Crystal  Space group  Case  Functional  Result  observed
WVLiCl6  No. 149  -  r²SCAN+U  ρ 3.66 g cm⁻³; E_compound − E_competing phases 42 meV per atom  -
IrSBr5  No. 2  -  r²SCAN+rVV10  net spin moment 0.0 Bohr magnetons per atom  -
VCaO3  No. 2  -  r²SCAN+U  E_f -2.9 eV per atom  -
U3ON2S3  No. 59  -  r²SCAN+rVV10  ρ 9.89 g cm⁻³; E_compound − E_competing phases 4 meV per atom; cohesive energy (E_coh) 6.52 eV per atom; density of states at the Fermi level 0.22 per eV per atom  -
AgCs2Cl4  No. 139  -  HSEsol  E_f -1.4 eV per atom  -
BiAgO3  No. 148  -  r²SCAN+rVV10  rigidity modulus 15 GPa; modulus of elasticity 42 GPa  -
KNbF6  P42/mcm  -  r2SCAN  ρ 3.05 g cm⁻³; E_compound − E_competing phases -36 meV per atom; cohesive energy (E_coh) 4.97 eV per atom  -
Tl2Mn2OF5  I4mm  -  r²SCAN+U  calculated direct band gap 0.27 eV  -
AuAgMn  No. 62  double counting: fixed, kelvin: 600  PBEsol+DMFT at 600 K with a fixed double counting  magnetic-ion PDOS normalized to the total DOS at the poorer DMFT gap edge (0 when the gap is absent or determined by a wide band) 0.0 %; DMFT lasting moment m averaged over the Mn sites 3.9 μ_B  -
RuCoY2O6  No. 146  -  a learned potential, on a structure that the potential relaxed and DFT didn't  MLIP-relaxed volume (no DFT relaxation) 11.82 Å³ per atom; MLIP formation energy (MLIP-relaxed structure, no DFT relaxation) -2.515 eV per atom; energy relative to competing phases from a machine-learning potential, on a geometry optimized with the potential but not with DFT 92 meV per atom  -
MnRhN  P4/mmm  -  r2SCAN  E_f -0.3 eV per atom  -
ilmenite MnCoO3  -  -  PBE+U  calculated E_gap 1.3 eV  -
Sr2Ba3Cl9  No. 81  spin polarization neglected  r²SCAN+rVV10  ρ 3.49 g cm⁻³; cohesive energy (E_coh) 4.42 eV per atom  -
La2CaS4  No. 122  -  r²SCAN+rVV10  ρ 4.55 g cm⁻³; E_compound − E_competing phases 6 meV per atom; cohesive energy (E_coh) 5.80 eV per atom  La2CaS4 (phase not stated): density 4.53 g/cm³ (cubic)
LaI3  No. 176  -  r²SCAN+rVV10  net spin moment 0.0 Bohr magnetons per atom  -
MoCsI4  No. 160  -  r²SCAN+rVV10  net spin moment 0.0 Bohr magnetons per atom  -